Task: estimate the GGA-PBEsol result for VRuO4 in Cmmm, No. 65 (keeping the TaRuO4 lattice).
Answer: calculated E_gap 0.0 eV

Task: estimate the r²SCAN result for Nb3CN2 in Amm2, No. 38.
Answer: lowest ω_opt(Γ) (< 0 if imaginary) 179.4 cm^-1

Q: What does HSE give for KTlI2 in R3m, No. 160 (+4.5% uniaxial strain parallel to [11-20])?
A: The calculated Eg (direct) is 3.583 eV, the E_strain is 2.894 meV per atom and the tension-positive uniaxial stress is 0.449 GPa.

Task: estimate the MACE-MPA-0 (machine-learned potential) result for Ga3AlP3Sb in Amm2, No. 38.
Answer: lowest ω_opt(Γ) (< 0 if imaginary) 60.09 cm^-1